First-principles data

compound, symmetry, case, functional, result
Cu2ZnGeS3Te, Cm, "neutral Zn vacancy, 32-atom cell", PBEsol, calculated gap between the highest occupied and lowest unoccupied levels 0.000 eV
Ge3Si5, P-4m2, "neutral germanium-site vacancy (V_Ge) (site 2 of 2), supercell of 32 atoms, under germanium-rich conditions", PBEsol, formation enthalpy 3.30 eV